Calculated properties

compound; space group; case; functional; calculated band-gap energy [eV]; measured
TiPtCu4; F-43m; applied [110]–[001] shear of +3%; r²SCAN; 0.00; -
GaAl6N4As3; R3m; -; HSE; 0.00; -
RaCd2Sb2; P-3m1; at 2 GPa; HSE; 0.58; -
PbCd2SeTe2; Cm; +1.5% uniaxial strain along [010], other dimensions held; r²SCAN; 1.58; -
InAl4SbAs4; R3m; under biaxial strain of -1% in the (11-20) plane; r2SCAN+rVV10; 1.00; -
PdCu5; P-62m; using the PdZn5 cell parameters; r2SCAN+D3(BJ)-ATM; 0.00; -
Sr2CaSb2; Cmc2_1; -; HSE; 1.68; -
In2GaAl2N5; R3m; -; DD-r2SCANH; 2.36; -
ScAgSn; P-6m2; -; AM05; 0.00; -
W2SnSe5Te; Cm; -; HISS; 0.70; -
monoclinic GaTe; C2/m; uniaxial ε_[010] = +4.5%, ε_⊥ = 0; HSE06+D3(BJ); 1.33; unstrained GaTe (C2/m): band gap = 1.69 eV
NaTaO3; Cmmm; -; HSE; 3.79; NaTaO3 (perovskite): band gap = 4.0 eV (undoped photocatalyst)